## BN (P-6m2), sheet, 4 layers
rev-vdW-DF2 results
energy of cleavage: 0.39 J/m^2

## MgO(110) (Fm-3m, No. 225), 9.0 Å thin film
revTPSS results
ionization potential (IP): 4.64 eV
lab value: MgO (Fm-3m): ionisation energy 6.7 eV (MIES)

## HfTiTe4 (C2/m, No. 12)
optB88-vdW results
density of states within about 0.4 eV of the Fermi energy: 0.389 states/eV per atom

## MoGeSi (I4mm, No. 107), gallium replacing silicon, substituted fraction x = 1/9
GGA-PBEsol results
unit-cell parameter a: 3.245 Å
c: 8.047 Å
mean dopant-site bond length (CN = 10): 2.682 Å
change in cell volume per atom: 0.636 %

## MgCd3O4 (P-43m)
GGA-PBEsol results
E_f: -1.43 eV atom⁻¹

## TiHfCN(11-20) (R-3m, No. 166), 6.3 Å thin film
GGA-PBEsol results
E_vac − E_F: 3.43 eV

## PtAl, slab model of the (001) surface, around 7 Å in thickness
r²SCAN results
E_vac − E_F: 4.56 eV

## Hf5Al2C3 (R-3m, No. 166), neutral aluminum monovacancy, calculated in a cell of 30 atoms
GGA-PBE results
density of states within about 0.4 eV of the Fermi energy: 0.381 states/eV per atom